First-principles data

At the r²SCAN on r²SCAN+rVV10 geometries level, an O atom (in C3H7AlO; bonded to C and Al; accepting an H bond from O) of the adsorbed product of the step O-H* + O-AlMe(OiPr)* → (O)2Al(OiPr)* + CH4 (earlier: AlMe2(OiPr) monomer binds at O-H and loses Me as CH4) on amorphous SiO₂ with a surface OH density of 4.1 nm⁻² (surface concentration Γ = 0.69 nm⁻²) (remark: one small patch, and a learned potential made the glass; the surface is metastable, as it has a lower form; the product may have lower forms) shows an initial-state Bader charge of O (no core hole) of -1.39 e, a net Bader charge of the core-ionized oxygen atom, core-hole charge included of -0.78 e and a Bader electron gain ΔN of the adsorbate in response to core ionization (overestimates the transferred charge) of 0.14.